| compound | case | method | remark | number of free electrons per dopant |
|---|---|---|---|---|
| InP (F-43m) with Si on 6.25% of the In sites (1.2×10²¹ cm⁻³) | periodic array of neutral dopants, at the undoped r2SCAN+rVV10 lattice, no spin-orbit coupling | r²SCAN | not checked against measurements | 1 |
| 3C-SiC:Te (F-43m, 1.56% of C sites, [Te] = 7.6×10²⁰ cm⁻³) | periodic array of neutral dopants, at the undoped r2SCAN lattice, no spin-orbit coupling | r²SCAN | not checked against measurements | 2 |
| β-Ga2O3 (C2/m) with Cl on 1.11% of the O sites (6.3×10²⁰ cm⁻³) | periodic array of neutral dopants, site beside 3 Ga (1 of them tetrahedral), at the undoped r2SCAN lattice, no spin-orbit coupling | LAK on r²SCAN geometries | not checked against measurements | 1 |
| In2O3 (Ia-3) with W on 3.12% of the In sites (9.5×10²⁰ cm⁻³) | periodic array of neutral dopants, site beside 6 O, at the undoped r2SCAN lattice, site symmetry 2, no spin-orbit coupling | TASK on r²SCAN geometries | not checked against measurements; another form is close in energy, and other methods may prefer it; one dopant per cell can't show mixed charge states | 1 |
| Si3Ge (P-4m2) with Te on 6.25% of the Ge sites (7.5×10²⁰ cm⁻³) | ordered alloy, periodic array of neutral dopants, at the undoped r2SCAN lattice, no spin-orbit coupling | LAK on r²SCAN geometries | not checked against measurements | 2 |
| heavily Si-doped ZnO (P6₃mc) at a doping level of 5.9×10²⁰ cm⁻³ (1.39% of Zn replaced) | periodic array of neutral dopants, at the undoped r2SCAN lattice, no spin-orbit coupling | LAK on r²SCAN geometries | not checked against measurements | 2 |
| InP:Si (F-43m, N_Si = 7.3×10²⁰ cm⁻³, 3.7% of In sites) | periodic array of neutral dopants, at the undoped r2SCAN+rVV10 lattice, no spin-orbit coupling | r²SCAN | not checked against measurements | 1 |
| 3C-SiC (space group F-43m) doped with 1.8×10²¹ cm⁻³ As occupying 3.7% of the Si sites | periodic array of neutral dopants, at the undoped r2SCAN lattice, no spin-orbit coupling | r²SCAN | not checked against measurements | 1 |
| bulk GaN (P63mc) in which sulfur occupies 2.78% of the nitrogen positions (impurity density 1.2×10²¹ cm⁻³) | periodic array of neutral dopants, at the undoped r2SCAN lattice, no spin-orbit coupling | TASK on r²SCAN geometries | not checked against measurements | 1 |
| InP (F-43m) with Te on 3.7% of the P sites (7.3×10²⁰ cm⁻³) | periodic array of neutral dopants, at the undoped r2SCAN+rVV10 lattice, no spin-orbit coupling | LAK on r²SCAN geometries | not checked against measurements | 1 |
| β-Ga2O3 (C2/m) with Ti on 2.5% of the Ga sites (9.5×10²⁰ cm⁻³) | periodic array of neutral dopants, site beside 6 O, at the undoped r2SCAN lattice, no spin-orbit coupling | LAK on r²SCAN geometries | not checked against measurements; one dopant per cell can't show mixed charge states; dopant states pin the Fermi level, so the carrier count is an estimate | 0.03 |
| Si:Te (Fd-3m, 3.12 at.% substitutional, N_Te = 1.5×10²¹ cm⁻³) | periodic array of neutral dopants, at the undoped r2SCAN lattice, no spin-orbit coupling | r²SCAN | not checked against measurements | 2 |